Computed values

Calculations on SrYBiSe4 [P2/m] with the study of doping limits (r2SCAN+rVV10, against HSE06's band edges) yield a n-type doping limit below the conduction-band bottom of 0.63 eV, a p-type doping limit above the valence-band top of 0.53 eV and a higher doping limit of 0.63 eV.

Calculations on orthorhombic Sm₃SbO₇ [Cmcm, No. 63] with the study of doping limits (r2SCAN, against HSE06's band edges) yield a n-type doping limit below the conduction-band bottom of 0.90 eV and a p-type doping limit above the valence-band top of 0.98 eV.

With the study of doping limits (r2SCAN, against HSE06's band edges), we obtain for tetragonal BaSr₄Au₂O₈ [I4/mmm, No. 139] a n-type doping limit below the conduction-band bottom of 0.936 eV and a p-type doping limit above the valence-band top of 0.48 eV.

Calculations on CsDySiS4 [P212121] with the study of doping limits (r2SCAN, against HSE06's band edges) yield a n-type doping limit below the conduction-band bottom of 0.63 eV.